According to vdW-DF-C09, AlGaN2 (space group R3m) (-1.6% biaxial strain in the (0001) plane) has a volume per atom of 10.8 Å³/atom. At the WC level, SnGe (space group P-6m2) shows a calculated band-gap energy of 0.00 eV.